Calculated properties

Q: What does GGA-PBE give for AlZr (space group P4/mmm, no. 123) (remark: doubtful: the cell and its end members may not have kept one structure)?
A: The mixing energy relative to Zr and Al in the Fm-3m structure is -469.7 meV per atom.

Task: estimate the EAM (force field) result for L12 AlZr3.
Answer: mixing energy relative to Zr and Al in the Fm-3m structure 35.99 meV per atom